First-principles data

clean (001)-oriented C54 TiSi₂ surface, N atom (bonded to 2 C and Hf, and to Ti of the surface; one of 2 alike) of intact adsorbed Hf(NEtMe)4, coverage 0.64 × 10¹⁴ cm⁻²
functional: r2SCAN on r2SCAN+rVV10 geometries
remark: the thin slab distorts; the surface is metastable, as it has a lower form
Q_Bader of N (ground state): -1.30 e
QTAIM charge of N in the presence of the core hole, including the hole's charge: -1.21 e
extra electrons in the adsorbate's Bader volumes with the core hole relative to the ground state (overestimate of charge transfer): 0.53
initial-state ΔBE(N 1s) range across like atoms (max − min): 0.10 eV

Si₀.₅Ge₀.₅(100) with all dimers as OH–Si–Ge–H, alternating in orientation along the row, N atom (in C8H25HfN4; bonded to H, 2 C and Hf) of reacted Hf(NMe2)4 (turned into C8H25HfN4 (with H from the slab, on O)), coverage 0.82 × 10¹⁴ cm⁻²
functional: r2SCAN on r2SCAN+rVV10 geometries
remark: one random arrangement of the alloy; other products may be lower
Q_Bader of N (ground state): -1.17 e
QTAIM charge of N in the presence of the core hole, including the hole's charge: -1.20 e
extra electrons in the adsorbate's Bader volumes with the core hole relative to the ground state (overestimate of charge transfer): 0.10

Si(100)(2×1) with 0.5 ML NH₂ and 0.5 ML H paired on each dimer, with NH₂ confined to one side of the row, surface N atom (bonded to 2 H and Si, and to Si of the adsorbate; donating an H bond to I, donating an H bond to N; level with the adsorbate-free surface's top heavy atom) beside reacted SiH2I2 (split into H2ISi (on N) and I (with no bond to the surface)), coverage 0.85 × 10¹⁴ cm⁻²
functional: r2SCAN on r2SCAN+rVV10 geometries
remark: other products may be lower
Q_Bader of N (ground state): -1.83 e
QTAIM charge of N in the presence of the core hole, including the hole's charge: -1.61 e

clean Si-Co-Si trilayer-terminated CoSi₂(111), N atom (bonded to 2 C and Al, and to Si of the surface; one of 2 alike) of intact adsorbed Al(NMe2)3, coverage 0.91 × 10¹⁴ cm⁻²
functional: r2SCAN on r2SCAN+rVV10 geometries
Q_Bader of N (ground state): -1.60 e
QTAIM charge of N in the presence of the core hole, including the hole's charge: -1.37 e
extra electrons in the adsorbate's Bader volumes with the core hole relative to the ground state (overestimate of charge transfer): 0.43

(0001)-oriented β-Si₃N₄ with surface concentrations of 6.0 × 10¹⁴ NH₂/cm² and 6.0 × 10¹⁴ NH/cm², N atom (in Cl3H3N2W; bonded to H, N and W) of the adsorbed product of the step N-WCl4* + N2H4 → N-WCl3(NHNH2)* + HCl (earlier: WCl5 binds at N-H and loses Cl as HCl), coverage 0.67 × 10¹⁴ cm⁻²
functional: r2SCAN on r2SCAN+rVV10 geometries
remark: the product may have lower forms
Q_Bader of N (ground state): -0.88 e
QTAIM charge of N in the presence of the core hole, including the hole's charge: -0.92 e
extra electrons in the adsorbate's Bader volumes with the core hole relative to the ground state (overestimate of charge transfer): 0.24

GaN, substitutional aluminum on the gallium site paired with substitutional magnesium on the gallium site, charge state -1
functional: r2SCAN
Bader atomic charge at a single N site (distance to defect centre: 1.1 Å): -1.93 e
average net Bader charge of 2 nitrogen atoms at a distance of 2.5 Å from the defect centre: -1.81 e
average net Bader charge of 2 nitrogen atoms at a distance of 2.6 Å from the defect centre: -1.72 e
average net Bader charge of 2 gallium atoms at a distance of 2.7 Å from the defect centre: 1.60 e
Bader atomic charge at a single N site (distance to defect centre: 3.3 Å): -1.80 e
Bader atomic charge at a single N site (distance to defect centre: 3.5 Å): -1.72 e

AlN, substitutional gallium on the aluminum site paired with substitutional gallium on the aluminum site, charge state 0
functional: r2SCAN
Bader atomic charge at a single N site (distance to defect centre: 1.2 Å): -2.02 e
Bader atomic charge at a single N site (distance to defect centre: 2.1 Å): -2.21 e
average net Bader charge of 2 nitrogen atoms at a distance of 2.5 Å from the defect centre: -2.21 e
Bader atomic charge at a single Al site (distance to defect centre: 2.7 Å): 2.41 e
average net Bader charge of 2 nitrogen atoms at a distance of 3.1 Å from the defect centre: -2.21 e
Bader atomic charge at a single N site (distance to defect centre: 3.3 Å): -2.22 e

Co (Fm3̄m), nitrogen interstitial, supercell size: 108 sites
functional: r2SCAN
Bader charge on N: -1.22 e
nearest N–Co separation: 1.87 Å
number of atoms in the first coordination shell around N: 6
relaxation volume ΔV_rel: 6.6 Å3
isotropic part of the elastic dipole tensor: 8.6 eV

W₂C (P3̄1m), nitrogen interstitial, other low-energy position, N in place of a host C pushed off-site, N neighbors W ×6 and C ×1, N offset 0.23 Å from the nearest regular C lattice site
functional: r2SCAN
Bader charge on N: -1.59 e
QTAIM atomic basin volume of N: 8.6 Å3

clean Al(111), N atom (in C6H18N3Sn; bonded to 2 C and Sn, and to Al of the surface; one of 2 alike) of reacted Sn(NMe2)4 (split into C6H18N3Sn (on Al) and C2H6N (on Al)), coverage 0.91 × 10¹⁴ cm⁻²
functional: r2SCAN on r2SCAN+rVV10 geometries
remark: other products may be lower
Q_Bader of N (ground state): -1.44 e
QTAIM charge of N in the presence of the core hole, including the hole's charge: -1.30 e
extra electrons in the adsorbate's Bader volumes with the core hole relative to the ground state (overestimate of charge transfer): 0.58

h-BN (P6₃/mmc), substitutional aluminum on the boron site paired with a nitrogen antisite on the boron site, at the measured lattice, charge 0, atom: N with 3 N at 1.42 to 1.50 Å, part of the defect
functional: r2SCAN
QTAIM atomic charge of N in the ground state: 0.01 e
Bader charge difference Δq of N (defective minus pristine crystal): 2.23 e

hydroxylated anatase TiO₂(001) at a terminal OH coverage of 4.7 nm⁻², N atom (bonded to 2 C and Hf; one of 2 alike) of intact adsorbed HfCp(NMe2)3, coverage 0.78 × 10¹⁴ cm⁻²
functional: r2SCAN on r2SCAN+rVV10 geometries
remark: the real surface's full reconstruction is left out; at best metastable, as a reacted form is lower
Q_Bader of N (ground state): -1.27 e
QTAIM charge of N in the presence of the core hole, including the hole's charge: -1.19 e
extra electrons in the adsorbate's Bader volumes with the core hole relative to the ground state (overestimate of charge transfer): 0.11
initial-state ΔBE(N 1s) range across like atoms (max − min): 0.14 eV

hexagonal La₂O₃, substitutional nitrogen on the oxygen site paired with substitutional silicon on the lanthanum site, charge +2, on the O site with 4 La at 2.37 to 2.45 Å, atom: N with 1 O at 1.54 Å, 1 Si at 1.77 Å and 2 La at 2.61 to 2.66 Å, part of the defect
functional: r2SCAN
QTAIM atomic charge of N in the ground state: -1.23 e

amorphous Si2N2O with 1.7 NH2, 3.4 OH and 3.4 NH per nm², surface N atom (bonded to 2 Si, and to O of the adsorbate; 2.8 Å below the adsorbate-free surface's top heavy atom) beside adsorbed atomic O, coverage 0.85 per nm²
functional: r2SCAN on r2SCAN+rVV10 geometries
remark: one small patch, and a learned potential made the glass; the surface is metastable, as it has a lower form; a bond of the surface opens
Q_Bader of N (ground state): -1.37 e
QTAIM charge of N in the presence of the core hole, including the hole's charge: -1.07 e

InP, substitutional magnesium on the indium site paired with substitutional nitrogen on the phosphorus site, charge -1, atom: N with 1 Mg at 2.10 Å and 3 In at 2.23 Å, part of the defect
functional: r2SCAN
QTAIM atomic charge of N in the ground state: -1.45 e

amorphous InGaZnO₄ with a surface OH density of 6.9 nm⁻², N atom (in C12H29N3Ta; bonded to 2 C and Ta) of the adsorbed product of the step O-H* + Ta(NtBu)(NEt2)3 → O-Ta(NtBu)(NEt2)2* + HNEt2, coverage 0.86 × 10¹⁴ cm⁻²
functional: r2SCAN on r2SCAN+rVV10 geometries
remark: one small patch, and a learned potential made the glass; the surface is metastable, as it has a lower form; the product may have lower forms
Q_Bader of N (ground state): -1.24 e
QTAIM charge of N in the presence of the core hole, including the hole's charge: -1.19 e
extra electrons in the adsorbate's Bader volumes with the core hole relative to the ground state (overestimate of charge transfer): 0.20

aminated monoclinic HfO2(001), with 3.8 bridging NH2 and 3.8 bridging OH per nm², surface N atom (bonded to 3 H and Hf; 1.0 Å above the adsorbate-free surface's top heavy atom) beside reacted HF (split into F (on Hf) and H (on N)), coverage 0.95 per nm²
functional: r2SCAN on r2SCAN+rVV10 geometries
remark: the surface is metastable, as it has a lower form; other products may be lower
Q_Bader of N (ground state): -1.27 e
QTAIM charge of N in the presence of the core hole, including the hole's charge: -1.33 e

bare (1̄11) surface of monoclinic ZrO₂, N atom (in C12H29N3Ta; bonded to C and Ta, and to Zr of the surface) of reacted Ta(NtBu)(NEt2)3 (split into C12H29N3Ta (on O and Zr) and C4H10N (on Zr)), coverage 0.56 × 10¹⁴ cm⁻²
functional: r2SCAN on r2SCAN+rVV10 geometries
remark: other products may be lower
Q_Bader of N (ground state): -1.35 e
QTAIM charge of N in the presence of the core hole, including the hole's charge: -1.20 e
extra electrons in the adsorbate's Bader volumes with the core hole relative to the ground state (overestimate of charge transfer): 0.24

GaP, substitutional nitrogen on the phosphorus site paired with substitutional sulfur on the phosphorus site, charge +1, atom: N with 4 Ga at 2.02 to 2.08 Å, part of the defect
functional: r2SCAN
QTAIM atomic charge of N in the ground state: -1.36 e

clean (110) surface of InAs, N atom (in NH2; bonded to 2 H, and to In of the surface) of the adsorbed product of the step NH3 → NH2* + H* (NH3 dissociates at a bond to H), coverage 0.64 × 10¹⁴ cm⁻²
functional: r2SCAN on r2SCAN+rVV10 geometries
remark: the product may have lower forms
Q_Bader of N (ground state): -1.31 e
QTAIM charge of N in the presence of the core hole, including the hole's charge: -1.24 e
extra electrons in the adsorbate's Bader volumes with the core hole relative to the ground state (overestimate of charge transfer): 0.40

clean Pt(111), N atom (in C6H18HfN3; bonded to 2 C and Hf, and to Pt of the surface) of the adsorbed product of the step Hf(NMe2)4 → Hf(NMe2)3* + NMe2*, coverage 0.94 × 10¹⁴ cm⁻²
functional: r2SCAN on r2SCAN+rVV10 geometries
remark: the program warned about the relaxation's electronic state; the product may have lower forms
Q_Bader of N (ground state): -1.14 e
QTAIM charge of N in the presence of the core hole, including the hole's charge: -1.16 e
extra electrons in the adsorbate's Bader volumes with the core hole relative to the ground state (overestimate of charge transfer): 0.68

MoP (P6̄m2), V_Mo–N complex, N coordinated by 3 P and 1 Mo
functional: r2SCAN
Bader charge on N: -1.87 e
QTAIM atomic basin volume of N: 11.2 Å3

clean, distorted cubic TaN(100) surface, N atom (in C12H30N4W; bonded to 2 C and W, and to Ta of the surface) of reacted W(NtBu)2(NMe2)2 (split into C10H24N3W (on N and Ta) and C2H6N (on Ta)), coverage 0.65 × 10¹⁴ cm⁻²
functional: r2SCAN on r2SCAN+rVV10 geometries
remark: the thin slab distorts; the surface is metastable, as it has a lower form; other products may be lower
Q_Bader of N (ground state): -1.24 e
QTAIM charge of N in the presence of the core hole, including the hole's charge: -1.18 e
extra electrons in the adsorbate's Bader volumes with the core hole relative to the ground state (overestimate of charge transfer): 0.59

α-cristobalite SiO₂(101) with 4.9 Q³ silanols/nm², N atom (in CH5GaN; bonded to 2 H and Ga; accepting an H bond from O) of the adsorbed product of the step O-GaMe2* + NH3 → O-GaMe(NH2)* + CH4 (earlier: GaMe3 binds at O-H and loses Me as CH4), coverage 0.61 × 10¹⁴ cm⁻²
functional: r2SCAN on r2SCAN+rVV10 geometries
remark: the product may have lower forms
Q_Bader of N (ground state): -1.36 e
QTAIM charge of N in the presence of the core hole, including the hole's charge: -1.26 e
extra electrons in the adsorbate's Bader volumes with the core hole relative to the ground state (overestimate of charge transfer): 0.19